GW (G0W0@PBE) gives ordered Sc0.5Al0.5N in P3m1 (uniaxially strained by +1.2% along [11-20]) a calculated bandgap energy of 4.1 eV.